DFT results

Formula  Symmetry  Method  Remark  E_f [eV/atom]
CsPt2Te3  R-3m  PET-OMat-S+D3(BJ) (machine-learned potential)  -  -0.54
SrPbZrHfO6  Pm  r²SCAN  doubtful: it includes the strain energy of another functional's geometry  -3.24
PbGeI6  P312  revPBE  doubtful: it includes the strain energy of another functional's geometry  -0.51
CrHfCN  R3m  GGA-PBE  not the ground state  -0.88
Ca2PbSnO6  P4/mmm  GGA-PBEsol  -  -1.85
HfZr4O10  I4/mmm  SCAN  doubtful: it includes the strain energy of another functional's geometry  -3.80
WMo3Se8  P-6m2  PET-MAD-S 1.6 (machine-learned potential)  doubtful: it includes the strain energy of another functional's geometry  -0.70
Zn2ScAl3O8  Cm  GGA-PBEsol  -  -2.58
Cu2TiPd  P4/mmm  GGA-PBEsol  -  -0.13
Fe6Zn2BN  P4/mmm  MACE-MPA-0 (machine-learned potential)  -  -0.06
CaZn3O4  P3m1  GGA-PBE  -  -1.89
SiGe2  Pnnm  GGA-PBEsol  doubtful: it includes the strain energy of another functional's geometry  0.23
B4NSb3  Pmm2  GGA-PBE  -  0.53
Li2MgCd  P6_3/mmc  GGA-PBE  -  -0.09
Hf9WCr3As  P63/mmc  GGA-PBE  -  -0.17
SnSiC2  P6_3mc  DFT-LDA  doubtful: it includes the strain energy of another functional's geometry  0.41